Simulation summary

1. non-crystalline In–Ga–Zn oxide with [In]:[Ga]:[Zn] = 2:2:1, O atom (bonded to 2 In and 1 Ga at 1.83 to 2.24 Å), quenched structure 2, no defects: HSE06 on r2SCAN geometries (remark: such values missed their lab check; a learned potential made the glass; the sign means little, as η is near 1) ¹⁷O NMR quadrupolar coupling parameter C_Q 3.87 MHz
2. InGaZnO4 (amorphous), O atom (bonded to 1 In and 2 Ga; 2.62 Å from the defect) at interstitial H (charge +1; as a hydroxyl; nearest metals In at 2.4 Å, In at 2.6 Å, Ga at 2.9 Å, In at 3.0 Å and Ga at 3.1 Å): HSE06 on r2SCAN geometries (remark: such values missed their lab check; a learned potential made the glass; the sign means little, as η is near 1) ¹⁷O NMR quadrupolar coupling parameter C_Q -4.49 MHz
3. non-crystalline In–Ga–Zn oxide with [In]:[Ga]:[Zn] = 1:3:6, O atom (bonded to 2 Ga and 1 Zn at 1.79 to 2.12 Å), quenched structure 3, no defects: HSE06 on r2SCAN geometries (remark: such values missed their lab check; a learned potential made the glass) ¹⁷O NMR quadrupolar coupling parameter C_Q -5.06 MHz
4. amorphous In-Ga-Zn oxide (In:Ga:Zn = 5:1:6), O atom (bonded to 2 In, 1 Ga and 1 Zn at 1.88 to 2.33 Å), defect-free, quenched sample 3: LAK on r2SCAN geometries (remark: such values missed their lab check; a learned potential made the glass) ¹⁷O NMR quadrupolar coupling parameter C_Q -2.89 MHz